## SrPd4Si (space group Pmma)
HSE03 results
density of states within about 0.4 eV of the Fermi level: 0.270 states/eV per atom

## Na₂AgPbCl₆ (space group R3, No. 146), Ca substitutional on Na (site 1 of 2), 1 in 8
PBEsol results
density of states within about 0.4 eV of the Fermi level: 0.292 states/eV per atom

## Cr₅S₈ (space group C2/m, No. 12), O substitutional on S (site 2 of 3), 1 in 16
HSE06 results
remark: not the ground state
density of states within about 0.4 eV of the Fermi level: 0.116 states/eV per atom
spin polarisation near the Fermi level: 89.72 %
net spin moment of the cell: 28 μB
largest spin moment on one atom: 3.003 μB

## SrZn₂In (space group R3m, No. 160), neutral Zn vacancy defect (6-fold site), 32-atom cell
HSE06 results
density of states within about 0.4 eV of the Fermi level: 0.416 states/eV per atom

## GeP (space group R-3m)
LDA results
density of states within about 0.4 eV of the Fermi level: 0.075 states/eV per atom

## LaY₂InO (space group P4/mmm, No. 123), neutral O vacancy defect, 30-atom cell
PBEsol results
density of states within about 0.4 eV of the Fermi level: 0.687 states/eV per atom

## La2PdCu3Ge4 (space group P-4m2), neutral Ge-on-Cu antisite (5-fold site), 30-atom cell
HSE06 results
density of states within about 0.4 eV of the Fermi level: 0.304 states/eV per atom

## Ti₉InAl₂ (space group P4/mmm, No. 123), neutral Al vacancy defect, 24-atom cell
r²SCAN results
density of states within about 0.4 eV of the Fermi level: 1.259 states/eV per atom

## CsCl-type FeSi
LDA results
density of states within about 0.4 eV of the Fermi level: 0.490 states/eV per atom

## ScIBr (space group P2₁/m, No. 11)
MS-PBEl results
density of states within about 0.4 eV of the Fermi level: 0.685 states/eV per atom

## Nb₂VWC₃ (space group R3m, No. 160), neutral Nb on the W site, 28-atom cell
r2SCAN+D3(BJ)-ATM+SOC results
density of states within about 0.4 eV of the Fermi level: 0.372 states/eV per atom

## Nb4MoSi3 (space group C2/c), neutral Mo vacancy, 32-atom cell
MS-PBEl results
density of states within about 0.4 eV of the Fermi level: 0.591 states/eV per atom

## ordered Sn₀.₅Si₁.₅GeC (space group P3m1, No. 156)
mBEEF results
density of states within about 0.4 eV of the Fermi level: 0.084 states/eV per atom

## AlB2-type MnB2 (space group P6/mmm), S substituting for B, 1 in 16
r²SCAN results
density of states within about 0.4 eV of the Fermi level: 0.327 states/eV per atom
net spin moment of the cell: 0.005 μB
largest spin moment on one atom: 3.293 μB

## Ba₂SrPd₄Bi₃ (space group C222, No. 21), Cd substitutional on Bi (5-fold site), 1 in 9
r²SCAN results
density of states within about 0.4 eV of the Fermi level: 0.413 states/eV per atom

## Ti₆VRh₅ (space group C2/m, No. 12), Au substitutional on Rh (next to 4 Rh, 8 Ti and 2 V), 1 in 15
mBEEF results
density of states within about 0.4 eV of the Fermi level: 0.879 states/eV per atom

## La8Sn5Te (space group I-4), neutral La vacancy (site 1 of 2), 28-atom cell
PBEsol results
density of states within about 0.4 eV of the Fermi level: 0.753 states/eV per atom

## C15 TiCo2 (space group Fd-3m), Ge substituting for Ti, 25% Ge
r²SCAN results
density of states within about 0.4 eV of the Fermi level: 1.320 states/eV per atom

## SrCu2O3 (space group Cmmm), In substituting for Sr, 1 in 6
HSE06 results
remark: doubtful: this method may have relaxed the cell to another structure than the given one
density of states within about 0.4 eV of the Fermi level: 0.243 states/eV per atom

## Zn13Al2 (space group R-3m)
r²SCAN results
density of states within about 0.4 eV of the Fermi level: 0.281 states/eV per atom

## YPd₃AuB (space group P6/mmm, No. 191), Hf substitutional on Y (18-fold site), 1 in 6
r²SCAN results
density of states within about 0.4 eV of the Fermi level: 0.405 states/eV per atom

## AgAl (space group C2/m)
HSEsol results
density of states within about 0.4 eV of the Fermi level: 0.214 states/eV per atom

## Ti₄CrGa₃ (space group I4/mmm, No. 139), Ta substitutional on Ti, 1 in 16
MS-PBEl results
density of states within about 0.4 eV of the Fermi level: 0.658 states/eV per atom

## Y₅S₆ (space group C2/m, No. 12), neutral Y vacancy defect (site 2 of 3), 33-atom cell
r2SCAN+SOC results
density of states within about 0.4 eV of the Fermi level: 0.294 states/eV per atom

## Rh7Pt5 (space group C2/m), Au substituting for Pt (next to 3 Pt and 9 Rh), 20% Au
HSE06 results
density of states within about 0.4 eV of the Fermi level: 1.079 states/eV per atom

## TaNb₂MoS₈ (space group Pmm2, No. 25), neutral S vacancy defect (site 3 of 4), 24-atom cell
rVV10 results
remark: doubtful: the average over energy may be far from the value at the Fermi level itself, and can even change the other way
density of states within about 0.4 eV of the Fermi level: 0.563 states/eV per atom

## TaW₃Mo₂ (space group P4/mmm, No. 123)
r2SCAN+SOC results
density of states within about 0.4 eV of the Fermi level: 0.408 states/eV per atom

## SnCdSTe (space group Pmmn)
LDA results
density of states within about 0.4 eV of the Fermi level: 0.202 states/eV per atom

## Ni₂Cu₂Al₃ (space group R3m, No. 160)
r2SCAN+rVV10 results
density of states within about 0.4 eV of the Fermi level: 0.521 states/eV per atom

## Zr₂PdGe₂ (space group C2/m, No. 12), neutral Ge vacancy defect (next to 1 Ge, 3 Pd and 5 Zr), 30-atom cell
PBEsol results
density of states within about 0.4 eV of the Fermi level: 0.532 states/eV per atom

## W2Mo3N5 (space group P-6m2)
r²SCAN results
density of states within about 0.4 eV of the Fermi level: 0.574 states/eV per atom

## Ca2Au2PSb (space group P3m1)
vdW-DF-cx results
remark: doubtful
density of states within about 0.4 eV of the Fermi level: 0.293 states/eV per atom